Within r2SCAN meta-GGA, Co6HfGe4 [P-6m2, #187] is found to have a density of states within about 0.4 eV of the Fermi level of 0.703 states/eV per atom.